First-principles data

formula  space group  system  functional  remark  formation energy [eV]
Co3NiSi8  Cmmm  neutral Co vacancy (site 2 of 2), 24-atom cell, from the pure elements  DFT-LDA  doubtful: it includes the strain energy of another functional's geometry  3.11
Rh2Bi  Fm-3m  neutral Rh vacancy, 24-atom cell, Rh-rich  DFT (PBEsol)  -  0.03
CoNi4Si10  Immm  neutral Si vacancy (next to 1 Co and 3 Ni), 30-atom cell, chemical potentials of the pure elements  SevenNet-l3i5 (machine-learned potential)  -  0.75
K2TaNbO6  P4/mmm  neutral native K interstitial, 30-atom cell, chemical potentials of the pure elements  DFT (r2SCAN)  doubtful: it includes the strain energy of another functional's geometry  5.12
Na3LiAl4O8  C2  neutral O vacancy (site 3 of 4), 32-atom cell, chemical potentials of the pure elements  DFT (PBEsol)  -  6.01
anatase HfO2  I41/amd  neutral O vacancy, 30-atom cell, O-rich  DFT (PBEsol)  doubtful  6.83
Na4MgAu  I422  neutral Au-on-Na antisite defect, 24-atom cell, chemical potentials of the pure elements  DFT (PBE)  doubtful: it includes the strain energy of another functional's geometry  -0.60
CrB-type zirconium monosilicide  -  neutral native Si interstitial, 24-atom supercell, Si-rich conditions  PET-OMat-S (machine-learned potential)  -  4.02
Mg2ZnSTe2  P3m1  neutral Te vacancy (next to 4 Mg), 24-atom cell, from the pure elements  MACE-MPA-0+D3(BJ) (machine-learned potential)  -  3.60
SnGe2  P-3m1  neutral Sn-on-Ge antisite defect (next to 4 Ge), 24-atom supercell, Ge-rich conditions  DFT-LDA  -  -0.18
Ti4Si3Ge  P2/m  neutral Ge-on-Si antisite (site 3 of 3), 32-atom cell, from the pure elements  MACE-MPA-0 (machine-learned potential)  doubtful  0.22
Zr4GeSb7  Pm  neutral Sb vacancy (site 2 of 7), 24-atom cell, chemical potentials of the pure elements  MACE-MPA-0 (machine-learned potential)  -  2.09
In2AlSb3  P3m1  neutral In vacancy (site 1 of 2), 24-atom cell, chemical potentials of the pure elements  DFT (PBE)  doubtful: it includes the strain energy of another functional's geometry  1.35
Ag5HgSbO6  P-31c  neutral Sb-on-Ag antisite defect (3-fold site), 26-atom cell, chemical potentials of the pure elements  MACE-MPA-0 (machine-learned potential)  -  -0.55
ZrTi3Si8  Amm2  neutral Si vacancy (next to 4 Si, 3 Ti and 1 Zr), 36-atom cell, from the pure elements  PET-OMat-S (machine-learned potential)  -  1.36
rock-salt RbH  Fm-3m  neutral Rb vacancy, 32-atom cell, H-rich  DFT (r2SCAN)  -  2.72